Computed values

| Formula | System | Method | Remark | Result |
|---|---|---|---|---|
| As on Si's site near the interface of SiO2 on the polar faces of 4H-SiC | 2.5 Å into the amorphous SiO2 from interface 2, the C face, (000-1), of 4H-SiC against SiO2, at a site bonded to 1 C + 3 O | HSE06 | one site in one model; this method missed its lab check | optical charge-transition level from charge 0 to -1, relative to the 4H-SiC VBM 2.84 eV; reorganisation energy released in charge state -1 after vertical charge transition from 0 0.59 eV; optical charge-transition level from charge -1 to 0, relative to the 4H-SiC VBM 1.65 eV; reorganisation energy released in charge state 0 after vertical charge transition from -1 0.60 eV; mass-weighted structural difference between the equilibrium geometries in charge states 0 and -1 1.7 amu^½ Å |
| interstitial C near the interface of Al2O3 on 4H-SiC(0001) | 4.4 Å into the amorphous Al2O3 from interface 2, the C face, (000-1), of 4H-SiC against Al2O3, bonded to 1 Al + 2 O at charge +2, bonded to 3 Al + 1 O at charge -2 | HSE06 | one site in one model; a metastable level; includes a wider rearrangement of the stack; not converged with the cell's size; this method missed its lab check | optical charge-transition level from charge +2 to +1, relative to the 4H-SiC VBM 3.43 eV; reorganisation energy released in charge state +1 after vertical charge transition from +2 1.37 eV; optical charge-transition level from charge +1 to +2, relative to the 4H-SiC VBM 0.51 eV; reorganisation energy released in charge state +2 after vertical charge transition from +1 1.55 eV; mass-weighted structural difference between the equilibrium geometries in charge states +2 and +1 2.1 amu^½ Å |